DFT results

Calculations on an O atom (neighbours Ga at 1.81 Å (which has 4 O), In at 2.09 Å (5 O), Zn at 2.18 Å (5 O), In at 2.41 Å (5 O)) in amorphous InGaZnO4 of low density (4.75 g/cm³) (defect-free, quenched sample 8, 1 eV broadening, energy scale calibrated to ZnO's measured peak) with r2SCAN with a full core hole (remark: not checked against measurements; a learned potential made the glass) yield a peak cross-section of the O K-edge absorption (1st of 2 peaks) of 1.04 Mb and a peak cross-section of the O K-edge absorption (2nd of 2 peaks) of 0.75 Mb.